Calculated properties

We ran LDA on a nanosheet of In1 S1 and found that its ionization energy is 6.57 eV.
When a nanosheet of Mo3 S1 Se5 is calculated with HSE06 (remark: doubtful), the ionization energy is 5.93 eV.
We ran PBE0@PBE on a nanosheet of Se2 Zr1 (uniaxial strain of +2.4% parallel to the shortest primitive vector, no Poisson relaxation) and found that its ionization energy is 6.33 eV.
We ran HSE06@PBE on a nanosheet of Ge1 S1 and found that its ionization energy is 5.43 eV.
We ran HSE06@PBE on a nanosheet of Te2 W1 and found that its ionization energy is 4.80 eV.
We ran PBEsol on a nanosheet of Br3 Cl3 Ti2 (strained +0.5% along both in-plane axes) (remark: doubtful) and found that its ionization energy is 5.07 eV.
When a sheet of TiO2 is calculated with PBE, the ionization energy is 7.88 eV.
When a sheet of InTe is calculated with PBE0@PBE, the ionization energy is 6.15 eV.
When a sheet of SnZrF6 (+1% biaxial strain in its plane) is calculated with PBEsol, the ionization energy is 7.04 eV.
We ran PBE on a nanosheet of Br4 Cd1 Zn1 and found that its ionization energy is 7.01 eV.
We ran HSE06@PBE on a nanosheet of Sb2 Se1 Te2 and found that its ionization energy is 5.17 eV.
When a sheet of ZrPtSe4 is calculated with PW91, the ionization energy is 5.56 eV.
When a nanosheet of S1 Se1 Sn1 is calculated with PBEsol, the ionization energy is 6.23 eV.
We ran HSE06@PBE on a nanosheet of Ga1 In1 Se2 (uniaxial strain of +3.2% parallel to the shortest primitive vector, no Poisson relaxation) and found that its ionization energy is 6.24 eV.
When a nanosheet of Mo1 S2 is calculated with rev-vdW-DF2, the ionization energy is 6.13 eV.
When a nanosheet of Mo2 Se1 Te3 (-0.5% uniaxial strain along the shortest lattice vector) is calculated with PBE (remark: doubtful), the ionization energy is 5.10 eV.
When a nanosheet of S1 Se1 Zr1 (strained -1.5% along both in-plane axes) is calculated with PBEsol, the ionization energy is 5.62 eV.
When a nanosheet of Mo1 Te4 W1 is calculated with r2SCAN, the ionization energy is 4.93 eV.
When a nanosheet of Mo1 S4 W1 (strained +1% along both in-plane axes) is calculated with PBE, the ionization energy is 5.76 eV.
When a sheet of CdZnF4 is calculated with PBE+U, the ionization energy is 9.05 eV.
We ran LDA on a nanosheet of Bi1 S6 Sb3 (in-plane uniaxial ε = +0.5%, ⊥ shortest lattice translation) (remark: doubtful) and found that its ionization energy is 5.33 eV.
When a nanosheet of Ge1 Se1 (+1.5% uniaxial strain along the shortest lattice vector) is calculated with revTPSS, the ionization energy is 4.39 eV.
When a sheet of WSSe (+1.5% biaxial strain in its plane) is calculated with HSE06 (remark: doubtful), the ionization energy is 6.18 eV.
When a nanosheet of S3 Se1 W2 is calculated with HSE06@PBE (remark: doubtful), the ionization energy is 5.50 eV.